- quartz-type BAsO4 (P3121): DFT (r2SCAN) mass density 4.00 g/cc, energy relative to competing phases 30 meV atom⁻¹, cohesive energy 5.20 eV per atom [lab value: density 4.004 g/cm³ (high-pressure trigonal, quartz type, calculated from X-ray cell)]
- Li2Ca3Zn2P4 (C2/m, #12): r²SCAN+rVV10 mass density 2.99 g/cc, energy relative to competing phases 62 meV atom⁻¹, cohesive energy 3.47 eV per atom
- langasite-type Ca3Ga2Ge4O14: DFT (r2SCAN) mass density 4.60 g/cc, energy relative to competing phases 61 meV atom⁻¹, cohesive energy 5.25 eV per atom
- IrTe2 (C2/m, #12): DFT (r2SCAN) mass density 10.21 g/cc, energy relative to competing phases -58 meV atom⁻¹, cohesive energy 4.23 eV per atom, N(EF) 0.17 per eV per atom [lab value: IrTe2 (P-3m1): density 10.3 g/cm³ (X-ray density)]